Computed values

crystal; symmetry; system; theory; remark; formation energy E_f [eV]
Ti2Au; I4/mmm; neutral missing Au atom, 27-atom cell, Ti-rich growth conditions; r2SCAN; -; 0.90
Mg5Ag6Al; C2/m; neutral Mg vacancy (site 1 of 3), 24-atom cell, from the pure elements; r2SCAN; -; 1.31
V2CrMn; Fm-3m; neutral N interstitial, 32-atom cell, from the pure elements; PBEsol; -; -1.03
Ti2MnTe6; -; neutral Mn antisite on the Te site (next to 2 Mn and 1 Ti) in a sheet, 27-atom cell, μi = μi(pure element); PBEsol; doubtful: a label or description may not fit the structure that was computed; 2.69
ScInGaN3; Cc; neutral Sc vacancy, 36-atom cell, from the pure elements; r²SCAN+rVV10; -; 9.97
Zn6S3Se2Te; P3m1; neutral Zn vacancy (site 6 of 6), 36-atom cell, from the pure elements; LAK; doubtful: it includes the strain energy of another functional's geometry; 4.05
Co3Ni5; P2/m; neutral missing Ni atom (site 3 of 3), 32-atom cell, Ni-rich growth conditions; PET-OMat-S (machine-learned potential); -; 1.67
Ba4SrB3N6; Im-3m; neutral O interstitial, 28-atom cell, from the pure elements; PBEsol; -; -5.64
Sb2SSeTe; P1; neutral missing Se atom (site 1 of 3), 30-atom cell, μi = μi(pure element); rVV10; doubtful: it relaxed to a cell whose proportions differ from the given one's by over 8%; 1.21
Nb3Mo5; Im-3m; neutral Mo antisite on the Nb site, 32-atom cell, Nb-rich growth conditions; PBEsol; -; 0.40
Hf2SnS6; -; neutral S vacancy in a sheet, 36-atom cell, from the pure elements; r2SCAN; -; 1.77
SnGe4O9; C2; neutral Cu at an interstitial site, 28-atom cell, μi = μi(pure element); PBEsol; -; 2.02